DFT results

According to PET-OMat-S (machine-learned potential), Cu₈Pt (I4/mmm) has a lowest zone-center optical phonon frequency (negative if imaginary) of 113.2 cm⁻¹.
According to PBEsol, Y2TiCu6 (P6/mmm) has an atomic volume of 15.8 Å3/atom.
According to HSE06+D3, nitronium nitrate (N₂O₅) has a lattice parameter a of 5.453 Å, a lattice constant c of 6.525 Å, a ρ of 2.135 g/cm³, an average nearest-neighbor distance of 1.195 Å, a shortest N–neighbor distance in the first coordination shell of 1.122 Å and a largest N–ligand distance in the first coordination shell of 1.250 Å. Experiment gives it a = 5.45, c = 6.66 Å (293 K) and a density of 2.05 g/cm³ (hexagonal, 288 K).
According to HSE06, Al₃As₅Ga₄P₂ (R3m) (remark: doubtful: it includes the strain energy of another functional's geometry) has an E_f of -0.56 eV atom⁻¹.